{"formula": "triclinic SiAsS", "sg": "P-1, No. 2", "case": "2D sheet, 4 layers", "xc": "r2SCAN+D3(BJ)", "VBM depth below vacuum [eV]": 5.4}
{"formula": "orthorhombic LaO3 (001)", "sg": "Cmcm, No. 63", "case": "4.2 Å film", "xc": "HSE06", "VBM depth below vacuum [eV]": 5.8}
{"formula": "rhombohedral CuRb2Cs3Sb2 (11-20)", "sg": "R-3m, No. 166", "case": "12.5 Å film", "xc": "PBEsol", "VBM depth below vacuum [eV]": 2.2}
{"formula": "tetragonal Zn2CdMg2Se5 (100)", "sg": "I-4m2, No. 119", "case": "8.2 Å film", "xc": "r2SCAN+D4", "VBM depth below vacuum [eV]": 6.0}
{"formula": "Sn5S6", "sg": "C2/m", "case": "(010) surface, 11.2 Å film", "xc": "PBEsol", "VBM depth below vacuum [eV]": 4.9}
{"formula": "GeSSe", "case": "2D sheet", "xc": "HSE06", "remark": "doubtful", "VBM depth below vacuum [eV]": 5.2}
{"formula": "monoclinic V2Co2O7 (110)", "sg": "C2/m, No. 12", "case": "9.8 Å film", "xc": "r2SCAN", "VBM depth below vacuum [eV]": 6.3}
{"formula": "Ti2Se3", "sg": "R-3c", "case": "(10-11) surface, 10.3 Å film", "xc": "SCAN+rVV10", "VBM depth below vacuum [eV]": 5.1}
{"formula": "MnAs2F12", "case": "neutral fluorine vacancy (V_F) (site 2 of 6) in a sheet, 45-atom cell", "xc": "HISS", "remark": "doubtful", "VBM depth below vacuum [eV]": 9.2}
{"formula": "orthorhombic SrSeO4 (100)", "sg": "Cmcm, No. 63", "case": "11.2 Å film", "xc": "HSE06", "VBM depth below vacuum [eV]": 8.7}
{"formula": "rhombohedral Hg3Cd2S2Te3 (11-20)", "sg": "R3m, No. 160", "case": "6.6 Å film", "xc": "SCAN+rVV10", "VBM depth below vacuum [eV]": 5.4}
{"formula": "orthorhombic CdSrBaAs2 (100)", "sg": "Cmc21, No. 36", "case": "4.5 Å film", "xc": "r2SCAN", "VBM depth below vacuum [eV]": 2.6}
{"formula": "tetragonal SnIn2S (110)", "sg": "I-42d, No. 122", "case": "8.8 Å film", "xc": "HSE03+SOC", "VBM depth below vacuum [eV]": 4.8}
{"formula": "rhombohedral Sr2AsCl (11-20)", "sg": "R-3m, No. 166", "case": "11.1 Å film", "xc": "r2SCAN", "VBM depth below vacuum [eV]": 3.5}
{"formula": "rhombohedral Hg3MgSeTe3 (11-20)", "sg": "R3m, No. 160", "case": "9.1 Å film", "xc": "r2SCAN+D4", "VBM depth below vacuum [eV]": 5.4}
{"formula": "HgCdTe2", "case": "(001) slab, about 12 Å thick (on the ordered crystal's own axes)", "xc": "WC", "VBM depth below vacuum [eV]": 4.8}